First-principles data

crystal; system; theory; maximum attractive force on the departing TiF4 [eV/Å]; TiF4 displacement along the outward normal at peak force [Å]; outgoing polar angle θ_out of TiF4 at the point of escape [degrees]; surface-parallel component of the TiF4 translational energy at escape [eV]; E_kin (rot. + vib.) of the outgoing TiF4 as it escapes the surface [eV]; total kinetic energy of the slab atoms at the moment the TiF4 comes clear [eV]
initially bare TiN(100), then modified (N replaced by 3 F: 2.8 per nm²); recoil ejection of TiF4 from the surface, kick along the outward normal to the group TiF4 as a whole with ligands that it shared with its neighbours, which has 1 Ti-N and 4 F-Ti bonds to the surface and whose Ti lies 0.20 Å below the highest atom, 0.71 nm² cell at 0 K, one trajectory after a recoil of 9.062 eV; r²SCAN molecular dynamics; 5.68; 0.370; 0; 0.00; 0.86; 0.79